Computed values

compound, symmetry, theory, result
RhCa₃Ba, Imm2, r2SCAN, hyperbolic bandwidth 0.00 eV; mean imaginary part of the interband dielectric function from 800 to 2500 nm 32
ZnAgPd₆, C2/m, r2SCAN, unscreened free-carrier plasma energy ħω_p 4.60 eV; lowest principal unscreened plasma frequency 3.92 eV; Q_LSP (−ε′/ε″) at 633 nm 0.48; solar absorptance α_s (opaque) 34 %; daylight transmittance of a 10 nm film 24 %; hyperbolic bandwidth 0.00 eV
ZnAu₆Ag₃, P2₁/m, r2SCAN, ΔE_f -0.1 eV atom⁻¹
C₁₆H₁₀CdCl₂N₁₀S₂, P1̄, r2SCAN+rVV10, elastic modulus c45 5.1 GPa; elastic modulus c46 0.5 GPa; elastic modulus c56 -0.8 GPa